Relaxed structures from a DFT study of one Pb atom on free-standing monolayer 1T-PtS2 with one S vacancy in the upper face

They can include metastable forms and reference structures, such as a clean host or a free molecule. Learned potentials proposed many of the starting structures, and made any amorphous part.

A slab (PbPt16S31), relaxed in r2SCAN+rVV10:
48
Lattice="14.0943 0 0 -7.0471 12.206 0 0 0 16" pbc="T T F"
S 3.632 2.099 6.326
S 10.457 2.1 6.327
S 7.045 8.01 6.325
S -0.002 2.006 6.42
S 7.045 2.032 6.396
S -1.766 5.078 6.387
S 1.762 5.078 6.387
S 5.28 5.088 6.396
S 8.81 5.088 6.396
S -3.535 8.141 6.387
S -0.002 8.138 6.373
S 3.53 8.141 6.386
S -5.313 11.205 6.42
S -1.771 11.197 6.386
S 1.767 11.197 6.386
S 5.309 11.205 6.42
Pt 5.282 1.025 7.638
Pt 8.808 1.025 7.639
Pt -0.002 4.066 7.633
Pt 3.526 4.066 7.638
Pt 7.045 4.07 7.635
Pt 10.564 4.066 7.639
Pt -1.765 7.121 7.625
Pt 1.76 7.121 7.626
Pt 5.289 7.119 7.637
Pt 8.801 7.119 7.638
Pt -3.529 10.175 7.633
Pt -0.002 10.174 7.624
Pt 3.525 10.175 7.633
Pt 1.736 1.004 7.653
Pt 12.355 1.004 7.653
Pt 7.045 10.201 7.652
S -1.755 3.043 8.888
S 1.751 3.044 8.887
S 5.287 3.055 8.891
S 8.803 3.055 8.892
S -3.516 6.11 8.893
S -0.003 6.109 8.873
S 3.512 6.11 8.892
S 7.045 6.101 8.89
S -5.292 9.168 8.887
S -1.759 9.154 8.872
S 1.755 9.154 8.872
S 5.287 9.167 8.886
S -3.537 12.204 8.887
S -0.003 12.196 8.892
S 3.534 12.204 8.887
Pb 0.001 0.003 9.675

A slab (PbPt16S31), relaxed in r2SCAN+rVV10:
48
Lattice="14.0943 0 0 -7.0471 12.206 0 0 0 16" pbc="T T F"
Pb 7.045 9.901 5.942
S 7.045 7.506 7.088
S 3.597 2.095 7.531
S 10.493 2.094 7.532
S 5.251 5.004 7.511
S 8.839 5.003 7.511
S -3.515 8.152 7.486
S -0.002 8.151 7.534
S 3.51 8.153 7.486
S 7.045 2.008 7.552
S -0.002 2.077 7.567
S -1.77 5.095 7.556
S 1.765 5.095 7.555
S -1.764 11.204 7.554
S 1.76 11.204 7.554
S -5.279 11.26 7.571
S 5.275 11.26 7.571
Pt 5.289 7.091 8.671
Pt 8.801 7.091 8.671
Pt 5.262 1.017 8.816
Pt 8.828 1.017 8.816
Pt 1.717 1.077 8.765
Pt 12.373 1.076 8.766
Pt 7.045 4.044 8.771
Pt -0.002 4.103 8.809
Pt 3.517 4.073 8.821
Pt 10.573 4.072 8.821
Pt -1.769 7.141 8.777
Pt 1.765 7.141 8.777
Pt -3.537 10.171 8.769
Pt -0.002 10.184 8.795
Pt 3.533 10.171 8.769
Pt 7.045 10.321 8.835
S 7.045 6.108 9.942
S 5.359 9.151 9.922
S 8.731 9.151 9.921
S 3.46 0.007 10.036
S 10.63 0.007 10.037
S -0.002 6.149 10.041
S 3.556 6.162 10.019
S 10.534 6.162 10.019
S -1.789 9.174 10.021
S 1.784 9.174 10.021
S 7.045 -0.001 10.058
S -1.733 3.041 10.058
S 1.729 3.041 10.057
S 5.287 3.056 10.056
S 8.803 3.056 10.056

A slab (PbPt16S31), relaxed in r2SCAN+rVV10:
48
Lattice="14.0943 0 0 -7.0471 12.206 0 0 0 16" pbc="T T F"
Pb 7.01 12.186 5.792
S 10.443 2.103 7.617
S 7.041 7.996 7.617
S 0.003 1.966 7.71
S 7.033 2.037 7.697
S 3.562 2.059 7.694
S -1.765 5.097 7.689
S 1.766 5.097 7.703
S 5.278 5.076 7.697
S 8.792 5.079 7.685
S -3.518 8.132 7.689
S 0.006 8.143 7.689
S 3.524 8.137 7.698
S -5.345 11.229 7.71
S -1.752 11.191 7.703
S 1.76 11.193 7.698
S 5.369 11.239 7.737
Pt 1.763 1.02 8.93
Pt 8.813 1.022 8.944
Pt 12.346 1.038 8.94
Pt -0.005 4.093 8.941
Pt 7.039 4.067 8.948
Pt 10.561 4.072 8.929
Pt -1.759 7.124 8.939
Pt 1.764 7.128 8.948
Pt 5.289 7.125 8.943
Pt 8.805 7.114 8.929
Pt -3.507 10.158 8.94
Pt 0.006 10.174 8.947
Pt 3.52 10.172 8.937
Pt 7.07 10.177 8.94
Pt 5.272 1.015 8.958
Pt 3.513 4.062 8.959
S 7.047 0.003 10.197
S 10.605 0.023 10.176
S 1.735 3.024 10.197
S 12.331 3.037 10.171
S 5.279 3.05 10.208
S 8.808 3.057 10.189
S -3.522 6.106 10.186
S -0.001 6.141 10.203
S 3.524 6.106 10.197
S 7.049 6.103 10.189
S -1.732 9.138 10.202
S 1.753 9.152 10.197
S 5.32 9.177 10.176
S 8.794 9.164 10.171
S -3.563 12.2 10.197

A slab (PbPt16S31), relaxed in r2SCAN+rVV10:
48
Lattice="14.0943 0 0 -7.0471 12.206 0 0 0 16" pbc="T T F"
S 10.426 2.093 6.45
S -1.782 5.056 6.496
S 8.743 5.051 6.53
S 7.023 7.987 6.451
S -3.562 8.139 6.497
S 0.004 8.142 6.519
S 3.531 8.133 6.529
S 1.76 11.2 6.528
S 5.344 11.225 6.527
S 6.927 2.014 6.643
S -0.068 2.098 6.586
S 5.206 4.996 6.643
S 1.785 5.063 6.641
S -5.266 11.105 6.591
S -1.772 11.224 6.641
S 3.246 1.876 7.22
Pt 12.331 1.066 7.726
Pt -1.778 7.113 7.735
Pt 7.087 10.15 7.727
Pt 3.551 10.19 7.747
Pt 8.793 1.02 7.789
Pt -0.034 4.099 7.831
Pt 10.533 4.064 7.759
Pt 1.761 7.143 7.799
Pt 5.278 7.109 7.79
Pt 8.784 7.094 7.76
Pt -3.516 10.131 7.833
Pt 0.018 10.164 7.799
Pt 7.014 4.052 7.856
Pt 5.297 0.965 8.02
Pt 3.482 4.109 8.019
S 10.592 0.014 8.988
S 12.283 3.064 9.021
S 10.568 6.104 9.004
S -0.039 6.167 9.038
S -1.727 9.092 9.038
S 8.793 9.109 9.022
S 1.794 9.175 9.019
S 5.306 9.17 8.989
S 8.808 3.048 9.053
S 7.041 6.107 9.054
S 3.523 6.205 9.104
S 0.086 12.159 9.103
S 5.316 3.072 9.249
Pt 2.376 1.373 9.263
S 1.602 3.494 9.42
S -3.221 11.85 9.422
Pb 0.048 0.031 9.55

A slab (PbPt16S31), relaxed in r2SCAN+rVV10:
48
Lattice="14.0943 0 0 -7.0471 12.206 0 0 0 16" pbc="T T F"
S -0.318 2.227 6.398
S -5.279 10.821 6.396
S 3.816 2.205 6.481
S 10.419 2.095 6.565
S -1.814 5.075 6.598
S 8.768 5.064 6.625
S 7.022 7.979 6.564
S -3.561 8.1 6.597
S -0.009 8.134 6.636
S 3.507 8.125 6.645
S 1.74 11.184 6.645
S 5.276 11.186 6.598
S 7.039 2.035 6.663
S 1.751 5.1 6.657
S 5.278 5.081 6.664
S -1.757 11.176 6.656
Pb 1.691 0.978 7.148
Pt 12.283 1.003 7.776
Pt 7.008 10.139 7.775
Pt 5.306 0.988 7.932
Pt 8.799 1.011 7.898
Pt -0.057 4.104 7.874
Pt 3.507 4.105 7.933
Pt 7.031 4.062 7.913
Pt 10.54 4.051 7.877
Pt -1.791 7.106 7.856
Pt 1.745 7.127 7.905
Pt 5.273 7.118 7.898
Pt 8.776 7.106 7.877
Pt -3.523 10.108 7.872
Pt -0.005 10.157 7.905
Pt 3.517 10.17 7.868
S 10.632 0.003 9.09
S 12.305 3.006 9.1
S -0.043 6.103 9.13
S 10.554 6.096 9.122
S -1.786 9.121 9.129
S 1.762 9.157 9.148
S 5.317 9.21 9.09
S 8.754 9.157 9.098
S 5.269 3.044 9.18
S 8.797 3.042 9.152
S 3.51 6.128 9.168
S 7.032 6.101 9.152
S 0.012 12.185 9.167
S 1.665 3.443 9.392
S -3.236 11.93 9.391
Pt 2.253 1.305 9.604
